In<sub>2</sub>SeS [R3m] by r2SCAN+rVV10 → E<sub>f</sub> -0.69 eV atom⁻¹
Mo<sub>2</sub>WS<sub>4</sub>Se<sub>2</sub> [P-6m2] by r2SCAN+D3(BJ) → E<sub>f</sub> -0.89 eV atom⁻¹
intermetallic Mg<sub>2</sub>GdPt<sub>9</sub> [R-3m] by DFT-PBEsol → E<sub>f</sub> -0.61 eV atom⁻¹
CrCo4Ga3 [P4/mmm] by DFT (LDA) → E<sub>f</sub> -0.23 eV atom⁻¹
titanium nickel oxide TiNiO<sub>3</sub> [R3c] by rSCAN (remark: not the ground state; doubtful: it includes the strain energy of another functional's geometry) → E<sub>f</sub> -2.51 eV atom⁻¹ [expt.: TiNiO3 (R-3): formation enthalpy = -1201 kJ/mol (298 K)]
PdIn2 [Fm-3m] by hybrid DFT (HSE06) → E<sub>f</sub> -0.54 eV atom⁻¹
scandium zirconium niobium carbide ScZr<sub>2</sub>NbC<sub>4</sub> [P-1] by hybrid DFT (HSE06) (remark: doubtful: it includes the strain energy of another functional's geometry) → E<sub>f</sub> -0.86 eV atom⁻¹
nickel lithium manganese oxide NiLi<sub>2</sub>Mn<sub>2</sub>O<sub>6</sub> [R3] by DFT (r2SCAN) (remark: doubtful: it includes the strain energy of another functional's geometry) → E<sub>f</sub> -1.99 eV atom⁻¹
gold hafnium selenide Au<sub>2</sub>HfSe<sub>3</sub> [C2/m] by DFT (r2SCAN) → E<sub>f</sub> -0.68 eV atom⁻¹
tin mercury selenide Sn<sub>5</sub>HgSe<sub>6</sub> [C2/m] by AM05 (remark: doubtful: it includes the strain energy of another functional's geometry) → E<sub>f</sub> -0.37 eV atom⁻¹
Ba2SbTaO6 [C2/m] by SevenNet-0 (machine-learned potential) → E<sub>f</sub> -2.56 eV atom⁻¹
intermetallic Ta<sub>4</sub>MoIr<sub>3</sub> [I4/mmm] by rev-vdW-DF2 (remark: doubtful: it includes the strain energy of another functional's geometry) → E<sub>f</sub> -0.38 eV atom⁻¹
intermetallic Co<sub>5</sub>Ni<sub>3</sub>Pt<sub>2</sub> [Amm2] by DFT (r2SCAN) (remark: doubtful: it includes the strain energy of another functional's geometry) → E<sub>f</sub> -0.03 eV atom⁻¹
Cd<sub>5</sub>MgS<sub>4</sub>Te<sub>2</sub> [P3m1] by AM05 → E<sub>f</sub> -0.57 eV atom⁻¹
Al<sub>8</sub>Ni<sub>2</sub>Pt<sub>3</sub>AgIr<sub>2</sub> [Amm2] by MACE-MPA-0 (machine-learned potential) → E<sub>f</sub> -0.73 eV atom⁻¹
nickel zinc arsenide NiZnAs [F-43m] by RPA@r2SCAN → E<sub>f</sub> -0.26 eV atom⁻¹
lead cadmium tin sulfide PbCd<sub>2</sub>SnS<sub>4</sub> [Pmmm] by DFT (LDA) (remark: doubtful: it includes the strain energy of another functional's geometry) → E<sub>f</sub> -0.53 eV atom⁻¹
intermetallic LiSc<sub>4</sub>Ir<sub>2</sub> [R-3m] by DFT-PBEsol → E<sub>f</sub> -0.65 eV atom⁻¹
intermetallic MnFe<sub>3</sub> [P4/mmm] by DFT (LDA) (remark: doubtful: it includes the strain energy of another functional's geometry) → E<sub>f</sub> 0.06 eV atom⁻¹
Nb4B2SnSe [P-6m2] by RPA@r2SCAN → E<sub>f</sub> -0.68 eV atom⁻¹
Hf<sub>3</sub>PAs [Cmcm] by DFT (r2SCAN) → E<sub>f</sub> -0.91 eV atom⁻¹
intermetallic Sr<sub>2</sub>Au<sub>3</sub>Ag<sub>4</sub> [Fmmm] by DFT (r2SCAN) (remark: doubtful: it includes the strain energy of another functional's geometry) → E<sub>f</sub> -0.34 eV atom⁻¹
ScPtAlGe [Cmcm] by vdW-DF3-opt2 (remark: doubtful: it includes the strain energy of another functional's geometry) → E<sub>f</sub> -0.87 eV atom⁻¹
intermetallic AuAg<sub>2</sub>SnBi [P3m1] by hybrid DFT (HSE06) (remark: doubtful: it includes the strain energy of another functional's geometry) → E<sub>f</sub> 0.18 eV atom⁻¹
PtReS<sub>2</sub>Se<sub>2</sub> [Cm] by HSE06+D3(BJ) (remark: doubtful: it includes the strain energy of another functional's geometry) → E<sub>f</sub> -0.17 eV atom⁻¹
PdCo2PtGe2 [Amm2] by DFT (r2SCAN) → E<sub>f</sub> -0.14 eV atom⁻¹
Sr<sub>2</sub>Ba<sub>2</sub>Sb<sub>2</sub>O [I4/mmm] by DFT-PBEsol → E<sub>f</sub> -1.65 eV atom⁻¹
intermetallic Fr<sub>3</sub>Bi [P6<sub>3</sub>/mmc] by DFT-PBEsol → E<sub>f</sub> -0.30 eV atom⁻¹
lanthanum rhodium silicide LaRhSi<sub>2</sub> [Cmcm] by r2SCAN-L (remark: doubtful: it includes the strain energy of another functional's geometry) → E<sub>f</sub> -0.90 eV atom⁻¹
intermetallic MgLuPd<sub>4</sub>In<sub>2</sub> [R-3m] by DFT-PBEsol → E<sub>f</sub> -0.75 eV atom⁻¹
intermetallic IrCo<sub>3</sub>Ni [Imm2] by hybrid DFT (HSE06) (remark: doubtful: it includes the strain energy of another functional's geometry) → E<sub>f</sub> -0.01 eV atom⁻¹
gallium aluminum arsenide GaAlAs<sub>2</sub> [Pmc2<sub>1</sub>] by vdW-DF3-opt2 → E<sub>f</sub> -0.39 eV atom⁻¹